Formula; System; Theory; Remark; Shortest distance from the molecule's O to the surface's Si [Å]; Net Bader charge of the adsorbed molecule [e]
dried amorphous SiO2 with 1.4 × 10¹⁴ free OH/cm² and strained, exposed surface Si; Mo(CO)6 adsorbed, lateral cell area: 1.45 nm²; r2SCAN+rVV10; "one patch of a glass that a learned potential made; the slab has a lower form"; 3.15; -0.02